We ran HSEsol on orthorhombic Te2Se (space group Cmcm, #63) and found that its calculated electronic band gap is 0.0 eV.

We ran DFT-PBEsol on hexagonal TiZnGa (space group P-6m2, #187) and found that its C13 is 66.25 GPa, its C33 is 206.8 GPa, its C44 is 96.13 GPa, its direction-averaged Drude plasma frequency is 3.266 eV, its bare in-plane plasma frequency ω_p,ab is 2.050 eV and its Drude plasma energy ħω_p along the c axis is 4.857 eV.

When MnP-type NiSi (space group Pnma) (-3% uniaxial strain along [001], other dimensions held) is calculated with PET-OMAD-S (machine-learned potential), the energy difference ΔE with respect to the unstrained lattice is 7.492 meV/atom and the uniaxial stress (tension positive) is -6.886 GPa.

When monoclinic Cu2CdGeSTe3 (space group Cm, #8) is calculated with hybrid DFT (HSE06), the atomic volume is 26 Å^3/atom.

When orthorhombic MnIrRhSn (space group Pmmm, #47) is calculated with MS-B86bl (remark: not the ground state), the atomic volume is 15 Å^3/atom.

When BaCaSn (space group Pnma) is calculated with DFT (r2SCAN), the calculated electronic band gap is 0.5 eV.

When rhombohedral PtFe3 (space group R-3m, #166) is calculated with PET-OMat-S (machine-learned potential), the E_form is 0.0 eV/atom.

When AuCu2SbS4 (space group I-42m) (-1% uniaxial strain along [001]) is calculated with hybrid DFT (HSE06), the atomic volume is 21 Å^3/atom.

We ran hybrid DFT (HSE06) on Ti5Pt3 (space group P4/mmm) (remark: doubtful: it includes the strain energy of another functional's geometry) and found that its E_form is -0.8 eV/atom.

We ran DFT (r2SCAN) on Ca4TaNbN6 (space group C2) and found that its static ε_r is 67.

When Pd2In3 (space group P-3m1) (+1% uniaxial strain along [11-20]) is calculated with DFT-PBEsol, the wavenumber of the lowest-lying optical phonon at the Brillouin zone centre (negative if imaginary) is 90.13 cm^-1.

We ran SevenNet-0 (machine-learned potential) on BaSrPb2Sb2O (space group Imm2) and found that its atomic volume is 31 Å^3/atom.